First-principles data

- the reaction Rh(EtCp)* → Rh* + (EtCp)* on Rh(111): RPBE//rev-vdW-DF2 (remark: DFT didn't follow the whole path) transition-state energy relative to the adsorbed reactant 1.59 eV
- reaction Me-amd* → CH3NC(CH3)NCH2* + H* on Al/Sc-terminated Al3Sc(111), Me-amd: N,N'-dimethylacetamidinate: r²SCAN+rVV10//rev-vdW-DF2 (remark: the same calculation in rev-vdW-DF2 missed its lab check) transition-state energy relative to the adsorbed reactant 1.08 eV
- reaction Mo(CH3C(CH2)(CH3)N)* → Mo* + CH3C(CH2)(CH3)N* on Mo/Si-terminated tetragonal MoSi2(110): RPBE//rev-vdW-DF2 (remark: the saddle has no imaginary mode on a rigid slab) transition-state energy relative to the adsorbed reactant 0.93 eV
- the reaction Mo(cyclo[C(CHCH3)CHCHCHCH])* → Mo* + cyclo[C(CHCH3)CHCHCHCH]* on Mo(110): optB88-vdW//rev-vdW-DF2 (remark: the same calculation in rev-vdW-DF2 missed its lab check; the barrier may be far too high, as the path may not begin at the reactant's lowest pose) transition-state energy relative to the adsorbed reactant 0.23 eV
- the reaction NH2NH* → NH2N* + H* on W(110): RPBE//rev-vdW-DF2 transition-state energy relative to the adsorbed reactant 1.12 eV
- breakdown of Ni(PF3)3 already adsorbed on Ni/Si-terminated NiSi(111) into Ni(PF3)2* and PF3*: r²SCAN+rVV10//rev-vdW-DF2 (remark: the same calculation in rev-vdW-DF2 missed its lab check; an earlier saddle may be higher) transition-state energy relative to the adsorbed reactant 0.40 eV
- WOF2(a) → WF2(a) + O(a) on the Si-terminated (112) face of the tetragonal polymorph of WSi2: rev-vdW-DF2 (remark: this method missed its lab check) transition-state energy relative to the adsorbed reactant 0.77 eV, saddle-point energy with respect to the gaseous reactant -2.70 eV
- the reaction CH3N(CH2)CHCN(CH2)CH3* → CH3N(CH2)CCHN(CH2)CH2* + H* on Ni-terminated δ-Ni2Si(100) (axes b < a < c): r²SCAN+rVV10//rev-vdW-DF2 (remark: the same calculation in rev-vdW-DF2 missed its lab check; the barrier may be too low, as DFT didn't follow the whole path) transition-state energy relative to the adsorbed reactant 1.01 eV